DFT results

Formula; Space group; System; Theory; Remark; Result; experiment
ordered PbSe0.75Te0.25; #44; (1 0 0) surface, 15.5 Å thick; PBEsol; -; "mean nearest-neighbor separation 2.966 Å; distance between the top and bottom atomic planes of the slab 12.78 Å; smallest interatomic separation 2.888 Å"; -
SrRh2B2; #70; O_B, 1 in every 12 substituted; HSE06; -; DOS near EF (about ±0.4 eV) 0.188 states/eV per atom; -
PtSnMoS6; #149; two-dimensional crystal, 1 ML; HSE06; -; calculated bandgap 0.7 eV; -
TaV2C2; #166; Zr_V, 1 in every 14 substituted; MACE-MPA-0 (machine-learned potential); -; energy of substitution 0.0 eV; -
Ti2Nb2In; #12; (0 1 0) surface, 11.1 Å thick; HSE12s; -; work function Φ 4.1 eV; -
wolframite-type magnesium molybdate; -; -; LDA; doubtful: it includes the strain energy of another functional's geometry; E_f -2.7 eV atom⁻¹; MgMoO4 (C2/m): formation enthalpy = -329.9 kcal/mol (298 K)
BaLaAgS3; #11; -; HSE06; -; cell volume per atom 25 Å³/atom; -
Ta3Fe; #223; Ta_Fe^0, Fe-rich case, periodic cell with 32 atoms; r2SCAN; -; formation energy E_f 0.4 eV; -